Simulation summary

| crystal | system | functional | Bader charge of Ge (ground state) [e] | change in the Bader charge of Ge (from the perfect crystal) [e] |
|---|---|---|---|---|
| Ge | F_{i}-H_{i} associate, at the measured lattice, charge 0, atom: Ge with 1 H at 1.82 Å, 1 F at 1.90 Å and 3 Ge at 2.44 to 2.45 Å, 1.8 Å from the defect | DFT (r2SCAN) | 0.49 | 0.49 |